Computed values

When SiC (F-43m) is measured, the zone-centre LO phonon is 972.7 cm⁻¹ (3C, zero-pressure intercept of fit to pressure data, Raman scattering) and the Debye temperature is 1200 K (3C, quoted as acoustic-phonon Debye temperature, approximate). When zinc-blende SiC is calculated with r2SCAN meta-GGA, the max. phonon frequency is 979 1/cm, the highest long-wavelength LO phonon frequency ωLO is 979 1/cm, the mean phonon frequency is 603 1/cm, the first-moment Debye temperature is 1156 K, the largest gap in the phonon spectrum is 101 1/cm and the zero-point vibrational energy is 112.1 meV/atom.
When electrons in the conduction band of rock-salt CaO is calculated with PBEsol on HSE06 bands, the carrier drift mobility (300 K) is 91 cm² V⁻¹ s⁻¹, the μw (300 K) is 130 cm² V⁻¹ s⁻¹, the carrier diffusion coefficient at 300 K is 2.4 cm²/s, the carrier momentum relaxation time τm at T = 300 K is 29 fs, the acoustic-mode share of the electrical resistance to the nearest 5 per cent is 0.00 and the conductivity effective mass at 300 K is 0.56 mₑ.
When electrons in the conduction band of NaSH (P2_1/m, no. 11) is calculated with HSE06 with spin–orbit coupling, the Seebeck coefficient at 900 K and a carrier concentration of 1e+18 cm⁻³ is -512 uV/K, the Seebeck coefficient at 900 K and a carrier concentration of 1e+19 cm⁻³ is -316 uV/K and the Seebeck coefficient at 900 K and a carrier concentration of 1e+20 cm⁻³ is -145 uV/K.
When Sc2MnCoO6 (P2_1/c, no. 14) is calculated with r2SCAN+U, the average vibrational frequency of the cobalt atoms is 226 1/cm, the average vibrational frequency of the manganese atoms is 350 1/cm, the average vibrational frequency of the scandium atoms is 257 1/cm and the average vibrational frequency of the oxygen atoms is 442 1/cm.
We ran HSE06 with spin–orbit coupling on electrons in the conduction band of C6H3Li2N3O7 (P2_1, no. 4) and found that its (S²σ/τ)_max at T = 300 K is 7.2 ×10¹⁰ W/(m K² s), its (S²σ/τ)_max at T = 600 K is 11 ×10¹⁰ W/(m K² s) and its (S²σ/τ)_max at T = 900 K is 11 ×10¹⁰ W/(m K² s).
We ran HSE06 with spin–orbit coupling on electrons in SrTi(AsO4)2 (C2/m) and found that its Seebeck coefficient at 300 K and a carrier concentration of 1e+18 cm⁻³ is -602 uV/K, its Seebeck coefficient at 300 K and a carrier concentration of 1e+19 cm⁻³ is -404 uV/K, its Seebeck coefficient at 300 K and a carrier concentration of 1e+20 cm⁻³ is -206 uV/K and its Seebeck coefficient at 300 K and a carrier concentration of 1e+21 cm⁻³ is -42 uV/K.
When AuSb2 (Pa-3) is calculated with r2SCAN meta-GGA, the resistivity temperature coefficient α at 300 K is 0.34 % per K, the electrical resistivity at 77 K is 4.2 μΩ·cm, the 8 nm wire resistivity at 300 K along the best of three axes is 47 μΩ·cm, the current-weighted carrier mean free path ℓ (300 K) is 9.2 nm, the transport relaxation time τtr (Drude model, 300 K) is 10 fs and the carrier thermal conductivity at 300 K according to the Wiedemann–Franz law is 37 W/(m K).
When holes in vacancy-ordered double perovskite Cs2PtCl6 (Fm-3m) is calculated with r2SCAN with spin–orbit coupling (remark: The holes are so heavy that they may hop rather than move in bands, which the calculation assumes), the (S²σ/τ)_max at T = 300 K is 6.9 ×10¹⁰ W/(m K² s), the (S²σ/τ)_max at T = 600 K is 5.1 ×10¹⁰ W/(m K² s) and the (S²σ/τ)_max at T = 900 K is 4.3 ×10¹⁰ W/(m K² s).
When electrons in the conduction band of ordered Ga0.25Al0.75N (Pm, no. 6) is calculated with HSE06 with spin–orbit coupling, the Seebeck coefficient at 900 K and a carrier concentration of 1e+18 cm⁻³ is -477 uV/K, the Seebeck coefficient at 900 K and a carrier concentration of 1e+19 cm⁻³ is -283 uV/K and the Seebeck coefficient at 900 K and a carrier concentration of 1e+20 cm⁻³ is -114 uV/K.
We ran r2SCAN meta-GGA on GaKPH (P3m1, no. 156) and found that its max. phonon frequency is 1700 1/cm, its highest long-wavelength LO phonon frequency ωLO is 1699 1/cm, its mean phonon frequency is 399 1/cm, its first-moment Debye temperature is 765 K, its largest gap in the phonon spectrum is 777 1/cm and its zero-point vibrational energy is 74.1 meV/atom.
We ran r2SCAN meta-GGA on Mg2Sn3O8 (P63mc) (remark: signs depend on the cell's orientation) and found that its clamped-ion electro-optic coefficient r33 is 0.66 pm/V, its clamped-ion electro-optic coefficient r13 is 0.00 pm/V and its clamped-ion electro-optic coefficient r51 is 0.00 pm/V.
We ran HSE06 hybrid DFT on Au2MnF8 (P2_1/c, no. 14) and found that its electronic dielectric constant is 2.80, its index of refraction (n) is 1.67, its birefringence is 0.279, its R (below Eg) is 0.064 and its αe is 14.5 Å³ per formula unit.